DFT results

Within r2SCAN, the (20-1) surface of Pb4Pt3Sn5O24 (P2) is found to have an E_surf of 1.2 J/m2.

Within r2SCAN, a (11-28)-oriented BaO surface (P63/mmc) is found to have an E_surf of 0.6 J/m2.

Within r2SCAN+rVV10, a (112)-oriented CuNi3Te4 surface (C2/m) (no spin) is found to have an E_surf of 0.5 J/m2.

Within r2SCAN, the (100) surface of Sr16PbBi7PtSc7O48 (P-1) (remark: may be polar) is found to have an E_surf of 1.2 J/m2.